First-principles data

Calculations on the hexagonal close-packed Rh (0001) surface (4.3 Å film) with MEAM (force field) yield a surface energy per unit area of 2.5 J/m2.
With HSE06 hybrid DFT, we obtain for the (11-20) surface of 9R-ZnS [R3m] (5.7 Å film) a calculated energy band gap of 3.9 eV. Experiment gives bulk ZnS (sphalerite, F-43m) a band gap of 3.7 eV (0 K).
Calculations on the NaNbO3 (11-20) surface [R3c] (10.8 Å film) with DFT-LDA yield a VBM depth below vacuum of 6.9 eV.
With DFT (PBE), we obtain for the InAlGa2P4 (010) surface [Cm] (7.9 Å film) a mean nearest-neighbour (NN) spacing of 2.372 angstrom, a slab thickness d between the centres of the outermost atoms of 6.582 angstrom and a minimum interatomic distance of 2.320 angstrom.